Computed values

compound, symmetry, system, functional, result
mixed-valence perovskite CsAuBr₃, -, -, r2SCAN+rVV10, bulk modulus B 19 GPa
Li₂FeO₃, No. 43, -, r2SCAN+U, crystal density 3.82 g cm⁻³
ordered NaPtSn₀.₅Si₀.₅, No. 4, -, r²SCAN, formation energy -0.47 eV atom⁻¹
NaZnP, No. 189, -, LAK, "calculated smallest direct band-gap energy E_g,dir 0.18 eV"
KCoO₃, No. 194, -, r²SCAN, max. atomic moment 1.13 μ_B; saturation magnetization 0.35 T; magnitude of the spin polarization at the Fermi level 100 %; energy of the lowest non-ferromagnetic order relative to the ferromagnetic state 4 meV per magnetic atom
Zr₅S₉F₂, No. 12, -, r²SCAN, formation energy -2.06 eV atom⁻¹
Cs2CrF4, P4/mmm, -, r2SCAN+U, "calculated smallest direct band-gap energy E_g,dir 3.15 eV"
AuTaCl₇, No. 1, -, r²SCAN, net magnetization 0.00 μB/atom
Fe2Br5F, C2/c, -, r2SCAN+U+rVV10, crystal density 4.23 g cm⁻³; energy above the lowest-energy combination of other phases 40 meV atom⁻¹
ZrNb₅B₄, No. 83, spin-restricted, GGA-PBE, V/N 13.1 Å³/atom
HfTaInC, No. 160, -, r²SCAN, crystal density 12.30 g cm⁻³; crystal binding energy relative to isolated atoms 6.69 eV atom⁻¹; electronic DOS g(E_F) 0.248 per eV per atom
MnRuO3, R-3, -, r2SCAN+U, max. atomic moment 3.93 μ_B; saturation magnetization 0.64 T; magnitude of the spin polarization at the Fermi level 100 %; energy of the lowest non-ferromagnetic order relative to the ferromagnetic state 40 meV per magnetic atom